Computed values

r2SCAN meta-GGA run on SrMnTa2N4 [Cmcm] finished: net spin moment = 0.0 μB/atom
r2SCAN meta-GGA run on Gd3Ir [Pnma] finished: net spin moment = 5.8 μB/atom
r2SCAN meta-GGA run on BaGa2As2O7 [R32] finished: hydrostatic pressure coefficient of the energy gap = -7.2 meV/GPa, calculated ∂E_g/∂(ln V) = 0.46 eV, calculated dE_g^dir/d ln V = -0.42 eV, B = 63.8 GPa
r2SCAN meta-GGA run on Sr2AgGa2 [Amm2] finished: ρλ figure of merit along the worst transport axis = 36.9 ×10⁻¹⁶ Ω m²
r2SCAN+rVV10 shifted to the HSE06 gap run on PaHSe2 [R3m] finished: refractive index at 589 nm (E ⊥ c) = 3.62, c-axis refractive index at 589 nm = 3.14
r2SCAN meta-GGA run on FrSc(CO3)2 [C2/c] finished: minimum carbon–oxygen bond distance d_min = 1.28 Å, minimum scandium–oxygen bond distance d_min = 2.04 Å, minimum francium–oxygen bond distance d_min = 3.09 Å
r2SCAN meta-GGA run on K3Ca2IrO6 [C2/m] finished: m*_h,b = 8.3 mₑ, hole eff. mass (2° from bc-plane normal) = 16 mₑ
r2SCAN meta-GGA run on Sc4CPS2 [P2/m] finished: number of 3p electrons per sulfur atom in filled states = 4.8, normalized first moment of the occupied S 3p projected density of states about E_F = -4.77 eV
r2SCAN meta-GGA run on VRhIr6 [P4/mmm] finished: EFG tensor eigenvalue V_zz for V = -0.92 ×10²¹ V/m², quadrupole asymmetry parameter for vanadium = 0.00, absolute value of eQV_zz/h at the vanadium nucleus = 1.16 MHz, V NQR frequency ν_NQR (highest line) = 0.249 MHz, EFG tensor eigenvalue V_zz for Rh = 0.63 ×10²¹ V/m², quadrupole asymmetry parameter for rhodium = 0.00
r2SCAN meta-GGA run on LiCu3ZrS4 [P-43m] finished: energy separation between the two highest valence bands = 0.00 eV
r2SCAN meta-GGA run on ScPdGa2 [Cmcm] finished: Sc 3d partial density of states at the Fermi level per eV per Sc atom = 0.78, Pd 4d partial density of states at the Fermi level per eV per Pd atom = 0.16, Ga 4s partial density of states at the Fermi level per eV per Ga atom = 0.025, Ga 4p partial density of states at the Fermi level per eV per Ga atom = 0.26
r2SCAN+rVV10 run on Cu4HfTe4 [I-42m] finished: avg. Bader charge (Cu) = 0.13 e, avg. Bader charge (Hf) = 1.67 e, avg. Bader charge (Te) = -0.55 e